Computed values

formula, case, functional, remark, ¹¹⁵In quadrupole coupling C_Q (eQV_zz/h) [MHz]
am-InGaZnO4, "In atom (bonded to 6 O at 2.09 to 2.60 Å), non-defective cell, melt-quench realization 2", r2SCAN with semicore states, "such values missed their lab check, which had only other elements; a learned potential made the glass", 140